[DFT (PBEsol)] Y₈Sb₃Te₄ (C2/m, No. 12), S(Te) (site 3 of 3), 1 in every 8 substituted: DOS within ~0.4 eV of E_F = 0.456 states/eV per atom
[HSE06 hybrid DFT] Al5P4Sb (Cm), (010) surface, 5.9 Å film: average nearest-neighbor distance = 2.368 angstrom, distance between the top and bottom atomic planes of the slab = 4.865 angstrom, shortest interatomic distance = 2.310 angstrom
[PET-OMat-S (machine-learned potential)] Hg₄Cd₂Mg₂Te₃Se₅ (I4mm, No. 107): E_f = -0.33 eV atom⁻¹
[r²SCAN+SOC] Pd2Au3CuSn6 (C2/m), (110) surface, 12.3 Å film: workfunction = 4.47 eV
[DFT (PBEsol)] Al₂Cu₄Sr₃(110) surface (C2/m, No. 12), t_film = 8.0 Å: workfunction = 2.87 eV
[DFT (PBEsol)] CdSn3Se4 (R-3m), neutral Se-on-Sn antisite (site 2 of 2), 32-atom cell, from the pure elements: formation energy = 1.72 eV
[r2SCAN meta-GGA] K2NiF4-type K2CoF4 (I4/mmm), (001) surface, 19.6 Å film: DOS within ~0.2 eV of E_F = 0.571 states/eV per atom, spin polarization near the Fermi level = -100 %, largest single-site spin moment (m_max) = 2.747 Bohr magnetons
[DFT (PBEsol)] In2Ag12AlGa (I4/mmm): DOS within ~0.4 eV of E_F = 0.295 states/eV per atom, mixing energy relative to InAg₆Al and InAg₆Ga in the P4/mmm structure = 0.849 meV atom⁻¹
[r2SCAN meta-GGA] Al₂AuCa(001) surface (Cmcm, No. 63), t_film = 7.0 Å: computed electronic band gap = 0.00 eV
[r²SCAN+rVV10+SOC] Co₂NiSe₄ (I4₁/amd, No. 141), S(Se), 1 in every 16 substituted: DOS within ~0.4 eV of E_F = 0.526 states/eV per atom
[HSE06 hybrid DFT] Ni₅Ir₄(110) surface (I4/mmm, No. 139), t_film = 16.5 Å (remark: doubtful: it includes the strain energy of another functional's geometry): specific surface energy = 2.67 J m⁻²
[r2SCAN meta-GGA] Pb₂AsI (R3m, No. 160), S(As), 1 in every 7 substituted: lattice constant a = 4.365 angstrom, c = 24.53 angstrom, ⟨d⟩ from the doped site to its 6 NNs = 3.016 angstrom, per-atom volume change ΔV/V_0 = -0.599 %
[DFT (PBEsol)] PdNb2Te6, Mo substituting for Nb in a sheet, 1 in 6: substitution energy E_sub = 0.99 eV
[r2SCAN meta-GGA] RbFeO6I (P312), neutral I interstitial, 27-atom cell, from the pure elements: formation energy = 2.74 eV
[r2SCAN meta-GGA] NbNaKOF₅ (P4/nmm, No. 129): E_f = -3.26 eV atom⁻¹
[DFT (PBEsol)] InAg₂Au₃(112̄0) surface (P6̄m2, No. 187), t_film = 8.9 Å: specific surface energy = 0.87 J m⁻²